When Ba2Sc2O5 (#46) is calculated with DFT-r2SCAN, the modulus of rigidity is 51 GPa and the Young's modulus of elasticity is 131 GPa. We ran DFT-r2SCAN on PrMn2Si2B (P4/mmm) and found that its modulus of rigidity is 88.5 GPa and its Young's modulus of elasticity is 212 GPa. We ran DFT-r2SCAN on G-phase Ta6Fe16Si7 and found that its modulus of rigidity is 98 GPa and its Young's modulus of elasticity is 252 GPa. When Li2SiO3 (#36) is calculated with r2SCAN+rVV10, the modulus of rigidity is 55 GPa and the Young's modulus of elasticity is 137 GPa. When Ca2BiO2(AsO4) (Cmc21) is calculated with DFT-r2SCAN, the modulus of rigidity is 32 GPa and the Young's modulus of elasticity is 84 GPa. When Mn2V3O8 (C2/m) is calculated with DFT-r2SCAN, the modulus of rigidity is 52 GPa and the Young's modulus of elasticity is 141 GPa. We ran r2SCAN+rVV10 on Rb3Te2S (P-62m) and found that its modulus of rigidity is 7 GPa and its Young's modulus of elasticity is 18 GPa. We ran DFT-r2SCAN on LiPtZn3 (#198) and found that its modulus of rigidity is 31 GPa and its Young's modulus of elasticity is 84 GPa. We ran DFT-r2SCAN on YPt3Ge (#99) and found that its modulus of rigidity is 53 GPa and its Young's modulus of elasticity is 140 GPa. When NaLiCdO2 (#156) is calculated with DFT-r2SCAN, the modulus of rigidity is 38 GPa and the Young's modulus of elasticity is 97 GPa. We ran DFT-r2SCAN on LiAlSi3O8 (#2) and found that its modulus of rigidity is 39 GPa and its Young's modulus of elasticity is 99 GPa. When Ca2CoRu3Ge4 (P-4m2) is calculated with DFT-r2SCAN, the modulus of rigidity is 55 GPa and the Young's modulus of elasticity is 140 GPa. We ran r2SCAN+U on V4O7 (P-1) and found that its modulus of rigidity is 92.3 GPa and its Young's modulus of elasticity is 243 GPa. We ran DFT-r2SCAN on B2 CoGa (spin-restricted) and found that its modulus of rigidity is 95.3 GPa and its Young's modulus of elasticity is 247 GPa. When Nb2S (P4/nmm) is calculated with DFT-r2SCAN, the modulus of rigidity is 50 GPa and the Young's modulus of elasticity is 124 GPa. When YAlCO (#186) is calculated with DFT-r2SCAN, the modulus of rigidity is 108 GPa and the Young's modulus of elasticity is 265 GPa. When RuSi4P4 (#1) is calculated with DFT-r2SCAN, the modulus of rigidity is 96 GPa and the Young's modulus of elasticity is 231 GPa. We ran DFT-r2SCAN on Fe8Co2Ge (C2/m) and found that its modulus of rigidity is 82 GPa and its Young's modulus of elasticity is 213 GPa. When Th3Si2 (#127) is calculated with DFT-r2SCAN, the modulus of rigidity is 52 GPa and the Young's modulus of elasticity is 132 GPa. We ran DFT-PBEsol on WC-type VN and found that its modulus of rigidity is 281 GPa and its Young's modulus of elasticity is 670 GPa. Experimentally, VN (Fm-3m) has a shear modulus of 159 GPa (isotropic average). Experimentally, VN (cubic, Fm-3m) has a Young's modulus of 380 GPa (298 K). When La3Mg4Sn4 (Immm) (no spin) is calculated with DFT-r2SCAN, the modulus of rigidity is 23.3 GPa and the Young's modulus of elasticity is 60.6 GPa. We ran r2SCAN+rVV10 on Ba2OTe (#129) and found that its modulus of rigidity is 18 GPa and its Young's modulus of elasticity is 47 GPa. When rutile GeO2 (#136) is calculated with DFT-r2SCAN, the modulus of rigidity is 149 GPa and the Young's modulus of elasticity is 373 GPa. In experiments on GeO2 (P42/mnm), the shear modulus is 150.8 GPa (rutile structure, 298 K, isotropic average) and the Young's modulus is 378 GPa (tetragonal). We ran r2SCAN+rVV10 on chalcopyrite CdSnAs2 (#122) and found that its modulus of rigidity is 25 GPa and its Young's modulus of elasticity is 66 GPa. Measurements on it find a Young's modulus of 75 GPa. When PdAs2O6 (P-31m) is calculated with DFT-r2SCAN, the modulus of rigidity is 86 GPa and the Young's modulus of elasticity is 220 GPa. When Cd2Ge2AsP3 (C2) is calculated with r2SCAN+rVV10, the modulus of rigidity is 37 GPa and the Young's modulus of elasticity is 94 GPa. When Ga2GeO5 (Cmcm) is calculated with DFT-r2SCAN, the modulus of rigidity is 81 GPa and the Young's modulus of elasticity is 215 GPa. We ran r2SCAN+rVV10 on Cd2Ga2Se5 (#4) and found that its modulus of rigidity is 20 GPa and its Young's modulus of elasticity is 50 GPa. We ran r2SCAN+U on Mg30NbVO32 (#123) and found that its modulus of rigidity is 128 GPa and its Young's modulus of elasticity is 305 GPa. We ran DFT-r2SCAN on CaLaC (#12) and found that its modulus of rigidity is 10 GPa and its Young's modulus of elasticity is 26 GPa. When MnRuAl2 (#123) is calculated with DFT-r2SCAN, the modulus of rigidity is 90 GPa and the Young's modulus of elasticity is 228 GPa. We ran DFT-r2SCAN on SrPdIn3 (#62) and found that its modulus of rigidity is 27 GPa and its Young's modulus of elasticity is 70 GPa.